{"compound": "ordered ZnGa1.5Al0.5O4", "space_group": "#166", "system": "neutral aluminum-on-zinc antisite defect (Al(Zn)), 28-atom cell, chemical potentials of the pure elements", "method": "MACE-MPA-0 (machine-learned potential)", "E_f [eV]": -2.55}